Co4Ni2Pt3 (C2/m, no. 12) by HSE06 → net magnetic moment μ 1.2 Bohr magnetons per atom
TiAg (Pmma, no. 51), ε_biax = -1.2% in the (010) plane by HSE03 → net magnetic moment μ 0.8 Bohr magnetons per atom
CrRu2Si (R-3m, no. 166) by WC → net magnetic moment μ 0.0 Bohr magnetons per atom
TiAg3 (P63/mmc), +2% biaxial strain in the (0001) plane by r2SCAN → net magnetic moment μ 0.4 Bohr magnetons per atom
Cr5NiPt2N2 (I4/mmm) by r2SCAN → net magnetic moment μ 1.4 Bohr magnetons per atom
HfMoNi2Ge4 (P4mm, no. 99) by PBEsol → net magnetic moment μ 0.0 Bohr magnetons per atom
Au3Mn2 (I4/mmm) by LDA (VWN) (remark: not the ground state) → net magnetic moment μ 1.6 Bohr magnetons per atom
Ni5Ag (Cmmm, no. 65) by LDA → net magnetic moment μ 0.4 Bohr magnetons per atom
GaPV2O8 (C2/m, no. 12) by PBEsol → net magnetic moment μ 0.2 Bohr magnetons per atom
SrMn2Sb2 (P-3m1, no. 164), ε_biax = +1% in the (0001) plane by PBEsol (remark: not the ground state) → net magnetic moment μ 1.4 Bohr magnetons per atom
Sr2Cr2OSe2F2 (I4/mmm, no. 139), external pressure of 12 GPa by r2SCAN-L → net magnetic moment μ 0.9 Bohr magnetons per atom
Ca2ZrMnO6 (Fm-3m, no. 225) by MS-B86bl (remark: not the ground state) → net magnetic moment μ 0.3 Bohr magnetons per atom
ScMnAsO (P4/nmm), +1% biaxial strain in the (001) plane, other dimensions held by HSE06 → net magnetic moment μ 1.2 Bohr magnetons per atom
TiNi6Cd (P4/mmm, no. 123) by PBEsol+SOC → net magnetic moment μ 0.1 Bohr magnetons per atom
KRbCrH5 (Pmmm) by LDA (remark: not the ground state) → net magnetic moment μ 0.4 Bohr magnetons per atom
MgMn3STe3 (Amm2, no. 38) by PBEsol0 (remark: not the ground state) → net magnetic moment μ 1.9 Bohr magnetons per atom
Fe2As2O7 (C2/m) by PBEsol+U → net magnetic moment μ 0.7 Bohr magnetons per atom
Hf2VPt (Fm-3m, no. 225) by HSEsol → net magnetic moment μ 0.4 Bohr magnetons per atom
MnPb2 (I4/mcm), +1.5% shear strain between [110] and [001] by r2SCAN → net magnetic moment μ 0.0 Bohr magnetons per atom
WRe2S5Te (P3m1, no. 156) by rVV10 (remark: doubtful) → net magnetic moment μ 0.0 Bohr magnetons per atom
W4TiC5 (P-6m2, no. 187) by r2SCAN (remark: doubtful: two programs disagree under PBEsol) → net magnetic moment μ 0.1 Bohr magnetons per atom
FeCoSn4 (I422, no. 97) by BLYP → net magnetic moment μ 0.4 Bohr magnetons per atom
V3Al (Pm-3n, no. 223) by vdW-DF-C09 → net magnetic moment μ 0.0 Bohr magnetons per atom
RbFeIrAs2 (I-4m2) by optB88-vdW+SOC → net magnetic moment μ 0.1 Bohr magnetons per atom